Simulation summary

Crystal; Space group; Case; Theory; Remark; Effective mass of electrons [m₀]; observed
AsNbO4; Cmmm; -; DFT (PBEsol); -; 0.23; -
LaO6Sn2Ta; C2/m; -; DFT (PBEsol); -; 0.41; -
CaO4Zn3; I-42m; -0.5% strain applied along the [100] axis; DFT-LDA; -; 0.27; -
CaHf2O6Sr; Pmm2; -; DFT (PBE); -; 0.65; -
Se3Te5W4; P3m1; -; r²SCAN+rVV10; -; 0.50; -
GeSi5N8; I-4; -3% biaxial strain in the (001) plane; GFN1-xTB (tight binding); doubtful; 1.09; -
AlInSb2; P3m1; -; DFT (PBEsol); doubtful: the gap is so narrow that the bands may be inverted; 0.03; -
GaKO4Si; P63; -; r2SCAN meta-GGA; -; 0.48; -
Ge2SbScSe5; P3m1; -; DFT-LDA; -; 0.58; -
YGaAl4N6; Cm; -0.5% biaxial strain in the (001) plane; rev-vdW-DF2; -; 0.31; -
Tl2ClBr; P4mm; -; AM05; doubtful; 0.23; -
Ge2MgN4Sn; Cm; at 20 GPa; r2SCAN meta-GGA; -; 0.63; -
KMoS2; P-1; -1% strain applied along the [100] axis; DFT (PBEsol); -; 0.53; -
Cs2O3Pb; Cmcm; biaxially strained by +2% in the (001) plane; DFT (PBEsol); -; 0.44; -
Pb2ZrHfO6; R3m; -0.8% uniaxial strain along [0001]; r2SCAN meta-GGA; -; 0.36; -
monoclinic hafnium oxide; -; biaxially strained by -0.75% in the (001) plane; vdW-DF-cx; -; 1.31; -
HInO2; Pmn21; +3% strain applied along the [001] axis; DFT (PBE); -; 0.24; -
MgLa2O4; I4/mmm; -; DFT (PBE); -; 0.57; -
B6N5P; Cm; -2.4% biaxial strain in the (001) plane; DFT (PBE); -; 0.44; -
Cu2Se4TiZn; I-42m; -; SCAN; -; 1.17; -
HfSSe; P3m1; -; PBE+D3(BJ); -; 0.50; -
O6PbSrTi2; Pmm2; at 4 GPa; DFT (PBE); doubtful; 0.70; -
GaInSe2; P-3m1; -; PBE+D3(BJ); -; 0.08; -
silicon carbide (SiC); P-6m2; -; r²SCAN+rVV10; -; 0.42; SiC (phase not stated): electron mass 0.6 m_e (mean value)